DFT results

Mg3Y3PdAuCu (P3, No. 143), neutral interstitial Au, 27-atom supercell, elemental reference states
functional: DFT-HSE06
remark: doubtful: it includes the strain energy of another functional's geometry
defect formation energy: 0.10 eV